First-principles data

Formula  Symmetry  System  Functional  Result
Mn₂FeB₂  #127  -  r2SCAN  DOS near EF (about ±0.4 eV) 0.484 states/eV per atom; near-EF spin polarization 35.00 %; highest spin moment of any atom 2.450 μ_B
Nb₂Mo₂O₉N  #74  far configuration  HSE06  DOS near EF (about ±0.4 eV) 0.111 states/eV per atom
L12 Ni₃Sn  -  -  OFR2  DOS near EF (about ±0.4 eV) 0.828 states/eV per atom
TaNb₂CN₂  #156  O dopant on a C site (O_{C}) (site 1 of 2), sublattice concentration 1/8  r2SCAN  DOS near EF (about ±0.4 eV) 0.287 states/eV per atom
Nb₄GaC₂P  #187  Sn dopant on a Ga site (Sn_{Ga}), sublattice concentration 1/4  HSE06  DOS near EF (about ±0.4 eV) 0.323 states/eV per atom
HfZrN2  Pmmn  -  LDA  DOS near EF (about ±0.4 eV) 0.254 states/eV per atom
CsCl-type NiMn  -  As dopant on a Ni site (As_{Ni}), sublattice concentration 1/16  LDA  DOS near EF (about ±0.4 eV) 0.782 states/eV per atom; near-EF spin polarization -43.51 %; total magnetic moment per cell 67.04 μ_B; highest spin moment of any atom 3.587 μ_B
auricupride (AuCu₃)  -  In dopant on an Au site (In_{Au}), sublattice concentration 1/8  r2SCAN+SOC  DOS near EF (about ±0.4 eV) 0.299 states/eV per atom
FeCoGe₄  #65  -  optB88-vdW  DOS near EF (about ±0.4 eV) 0.468 states/eV per atom; near-EF spin polarization 15.27 %; highest spin moment of any atom 0.402 μ_B
BaSb3  C2/m  -  r2SCAN+SOC  DOS near EF (about ±0.4 eV) 0.160 states/eV per atom
V₅RuSi₂  #115  neutral Ru vacancy (Vac_{Ru}), supercell size: 32 atoms  optB86b-vdW  DOS near EF (about ±0.4 eV) 0.805 states/eV per atom
beta-Mn-type Mo₃Al₂C  -  Ge dopant on a C site (Ge_{C}), sublattice concentration 1/4  r2SCAN  DOS near EF (about ±0.4 eV) 0.584 states/eV per atom